SnC2O4 [C2/c], -1.5% biaxial strain in the (001) plane by vdW-DF-cx (remark: doubtful) => hole effective mass m$_h$* harmonically averaged over directions 1.343 m_e
ordered Si$_{0.375}$Ge$_{0.625}$ [R3m, #160], (0001) in-plane biaxial strain of -1.5% by HSE06 => calculated band gap E$_g$ 0.9 eV